Compound; Case; Functional; Remark; Core-level Ga 2p binding-energy shift (relative to its element's mean in the defect-free film) [eV]
non-crystalline InGaZnO₄ formed by cooling at 3 kelvin per picosecond; "Ga atom (neighbours O at 1.81, 1.82 and 1.86 Å; H at 1.61 Å; nearest metal Zn at 2.98 Å; 1.61 Å from the defect) at an O vacancy holding one H (charge +1; as H on metal; the missing O was bonded to 2 Ga and 1 Zn; nearest metals Ga at 1.7 Å, Zn at 1.8 Å, Ga at 2.1 Å, Zn at 3.6 Å and In at 3.6 Å)"; r2SCAN ΔSCF; "not checked against measurements; a learned potential made the glass; includes a lasting rearrangement of the glass; without the cell's charged background, about 0.2 eV higher per unit of positive charge"; -0.07